{"formula": "Ga5AlAs3Sb3", "sg": "Cm", "case": "Te substituting for As (site 3 of 3), 1 in 9", "xc": "DFT-r2SCAN", "remark": "doubtful", "substitution energy [eV]": 0.96}
{"formula": "Ag2BaPd(11-20) slab", "sg": "No. 166", "case": "4.6 Å slab", "xc": "DFT-r2SCAN", "density of states within about 0.2 eV of the Fermi level [states/eV per atom]": 0.429}
{"formula": "DyMoB4", "sg": "Pbam", "xc": "DFT-PBEsol", "volume [Å³/atom]": 10.3}
{"formula": "ordered Sc0.5Ga0.5N", "sg": "No. 12", "xc": "DFT-r2SCAN", "shortest distance between two atoms [Å]": 2.107}
{"formula": "BaMn2O14Si4Sr2", "sg": "No. 5", "xc": "DFT-HSE06", "calculated widest gap near the Fermi level [eV]": 3.636, "calculated gap between filled and empty levels [eV]": 3.636, "largest spin moment on one atom [μB]": 3.484}
{"formula": "Cd3Mg2S8Zn3", "sg": "No. 6", "case": "copper dopant on a magnesium site (Cu(Mg)) (site 2 of 2), 1 of 4 replaced", "xc": "DFT-HSE06", "remark": "doubtful: a hybrid seldom loses a moment, so this one has probably kept a false state from its start", "calculated widest gap near the Fermi level [eV]": 2.513, "calculated gap between filled and empty levels [eV]": 0.000, "net spin moment of the cell [μB]": 0.000, "largest spin moment on one atom [μB]": 0.000}
{"formula": "Co7Fe5Pt2", "sg": "No. 12", "case": "neutral iron-on-cobalt antisite (Fe(Co)) (next to 6 Co, 7 Fe and 1 Pt), 28-atom simulation cell", "xc": "DFT-HSE06", "density of states within about 0.4 eV of the Fermi level [states/eV per atom]": 0.352, "spin polarisation near the Fermi level [%]": -36.53, "net spin moment of the cell [μB]": 60.98, "largest spin moment on one atom [μB]": 3.328}
{"formula": "CsLaPbF6", "sg": "P3", "case": "neutral La interstitial, 27-atom cell, from the pure elements", "xc": "r2SCAN+rVV10", "formation energy [eV]": -0.62}
{"formula": "BiS4Sr3(100) slab", "sg": "No. 139", "case": "6.0 Å slab", "xc": "DFT-PBEsol", "surface energy [J/m2]": 0.44}
{"formula": "Fe4Ge2Zr", "sg": "No. 136", "xc": "DFT-HSE06", "remark": "doubtful", "volume [Å³/atom]": 14.8}
{"formula": "Al2Ga3P6Sc", "sg": "No. 21", "xc": "DFT-HSE06", "hole mass (harmonic mean over directions) [m_e]": 0.490, "energy of mixing from Ga2AlP3 and Sc2AlP3 in the C222 structure [meV/atom]": 32.43}
{"formula": "vysotskite (palladium sulfide)", "sg": "No. 84", "case": "lithium dopant on a palladium site (Li(Pd)) (site 3 of 3), 1 of 16 replaced", "observed": "PdS (P42/m): band gap 1.6 eV (approximate, n-type)", "xc": "DFT-r2SCAN", "calculated widest gap near the Fermi level [eV]": 0.304, "calculated gap between filled and empty levels [eV]": 0.000}
{"formula": "F3Na", "sg": "No. 166", "xc": "HLE17", "remark": "doubtful", "hole mass (harmonic mean over directions) [m_e]": 6.756}
{"formula": "Rh2Ta", "sg": "No. 141", "xc": "DFT-r2SCAN", "lattice constant a [Å]": 3.853, "lattice constant c [Å]": 24.07, "density [g/cm³]": 14.38, "mean distance to the nearest neighbour [Å]": 2.684, "shortest distance between two atoms [Å]": 2.661}
{"formula": "MgSeTe3Zn3(010) slab", "sg": "No. 8", "case": "4.3 Å slab", "xc": "DFT-PBEsol", "ionization energy [eV]": 5.77}
{"formula": "AlIn3N6Sc2", "sg": "No. 157", "case": "oxygen dopant on a nitrogen site (O(N)) (next to 3 In and 1 Sc), 16.7% O doping", "xc": "DFT-r2SCAN", "lattice constant a [Å]": 5.994, "lattice constant c [Å]": 5.569, "mean distance from the doped site to its 4 nearest neighbours [Å]": 2.183, "change in volume per atom [%]": 1.214}
{"formula": "CrKNa2O4(100) slab", "sg": "No. 121", "case": "5.7 Å slab", "xc": "DFT-HSE06", "remark": "doubtful: it includes the strain energy of another functional's geometry", "surface energy [J/m2]": 0.41}
{"formula": "AlLaO6W", "sg": "No. 149", "xc": "DFT-PBEsol", "formation energy [eV/atom]": -2.88}
{"formula": "Al3Hf2Pt3Zr", "sg": "No. 38", "xc": "LDA (VWN)", "remark": "doubtful: it includes the strain energy of another functional's geometry", "energy of mixing from HfPtAl and ZrPtAl in the P-62m structure [meV/atom]": 0.131}
{"formula": "ordered In0.5Ga0.5S(100) slab", "sg": "No. 11", "case": "12.7 Å slab", "xc": "TASK", "electron affinity [eV]": 3.36}
{"formula": "TiNb2Mo3", "sg": "Cmm2", "case": "(010) surface, 6.8 Å film", "xc": "DFT-r2SCAN", "mean distance to the nearest neighbour [Å]": 2.713, "distance between the film's outermost nuclei [Å]": 4.606, "shortest distance between two atoms [Å]": 2.664}
{"formula": "Ca2CoN2Ni", "sg": "No. 47", "case": "neutral vacant nitrogen site (Va(N)) (next to 2 Co), 24-atom simulation cell", "xc": "DFT-r2SCAN", "spin polarisation near the Fermi level [%]": -40.94, "net spin moment of the cell [μB]": 10.28, "largest spin moment on one atom [μB]": 1.769}
{"formula": "NbSi8W3", "sg": "No. 123", "xc": "MS-B86bl", "density of states within about 0.4 eV of the Fermi level [states/eV per atom]": 0.195}
{"formula": "PtSeTe(010) slab", "sg": "No. 11", "case": "9.8 Å slab", "xc": "DFT-PBEsol", "work function [eV]": 4.97}